Calculated properties

When CaPdRhGeP (space group C2) is calculated with MACE-MPA-0 (machine-learned potential), the mixing enthalpy with respect to I4mm CaRh₂GeP and I4mm CaPd₂GeP is 37.03 meV atom⁻¹.